Computed values

- InMoHf2 [P4/mmm]: optB86b-vdW ΔE_f -0.2 eV/atom
- Zn2Mg2La [C2/m]: DFT-HSE06 (remark: doubtful: it relaxed to a cell whose proportions differ from the given one's by over 8%; without LO-TO splitting) maximum zone-center phonon frequency (no LO-TO splitting) 250 cm-1